Simulation summary

[r2SCAN+U] MnFeSiO4 [#36] (remark: the magnetic order is undecided): net spin moment = 0.6 μ_B/atom